Computed values

cubic LiBr (110)/orthorhombic Sc2Se3 (001) junction by r2SCAN+rVV10 -> work of separation 0.964 J/m², shortest distance across 2.71 Å, interface dipole -0.0938 eV